GeV4Se8 [I-4m2], (101) surface, ending in half a plane of V over 2 Se | r²SCAN | work function: 4.7 eV
half-Heusler AlLiGe, Al-site Mg (MgAl), in the growth that favours it most | r²SCAN with HSE06 band edges | formation energy with Fermi level in mid gap: 0.07 eV
Ba2Zr7O16 (barium zirconium oxide) [#148], Ba vacancy defect (VBa) | r²SCAN with HSE06 band edges | emission width at 300 K (electron capture at charge +1): 0.83 eV
ZrGe2 (zirconium germanide) [#63], dilute Ru impurity | r²SCAN (remark: it replaces Ge) | heat of solution at saturation: 1.45 eV | change of volume: -2.8 Å³ per solute atom
GeTa2O6 [#9], Ge interstitial (Ge_i), in the growth that favours it most | r²SCAN with HSE06 band edges (remark: further charges may be stable) | formation energy with Fermi level in mid gap: 1.49 eV
BaCaCoN2 (barium calcium cobalt nitride) [#12], (100) slab, top layer N, then Ba, from the bulk band edges | HSE (remark: The ionisation energy lies outside the usual range, so it may be wrong) | ionization potential: 2.5 eV
diamond cubic Si [#227], N–Te complex (NSi–TeSi) | HSE (remark: shallow levels aren't counted) | only stable charge: 1 e
L21 GaCu2Sc, neutral Cu vacancy defect (VCu), Cu-rich | r²SCAN | unrelaxed formation energy: 0.61 eV | change of net moment: 0.0 μB
CuSnIrS4 (copper tin iridium sulfide) [#74], (101) slab, top layer half a plane of Sn, then Cu, from the bulk band edges | r²SCAN | electron affinity: 4.1 eV
YPtIn [P-62m], (10-10) surface, ending in Y over Pt | r²SCAN | tensile surface stress averaged over directions: 1.0 N/m
CaSiB2O6 [#148], O-site N (NO) | r²SCAN with HSE06 band edges | emission width at 300 K (electron capture at charge 0): 0.89 eV
BaCl2·H2O [#62], Cl interstitial (Cl_i), in the growth that favours it most | r²SCAN with HSE06 band edges | formation energy with Fermi level at valence band top (charge +1): 0.64 eV | formation energy with Fermi level at valence band top (charge 0): 2.75 eV | formation energy with Fermi level at valence band top (charge -1): 4.42 eV
Y3ScO6 (yttrium scandium oxide) [#148], Vac_O migration, ion charge: -2, path: the easiest | HSE06 on a learned potential's paths | migration barrier: 0.82 eV
ordered Hf0.5Zr0.5O2 [#7], W–H complex (W_Hf–H_i), an ordered alloy | PBE0 (remark: some electrons of W_Hf–H_i(-3) may be the host's own; some electrons of W_Hf–H_i(-5) may be the host's own; W_Hf–H_i(-5) may not be converged; the host may rearrange around W_Hf–H_i(-5)) | transition level above valence band (-3/-5): 5.69 eV
LiMnVF6 (lithium manganese vanadium fluoride) [#102], (100) slab, top layer 3 F, then LiMnV | r²SCAN+U | theoretical gap at face: 1.77 eV
Ti5CuSb2 (titanium copper antimonide) [#140], (101) slab, top layer Ti, then Sb | r²SCAN | outer atoms move out from slab middle (Ti): -0.33 Å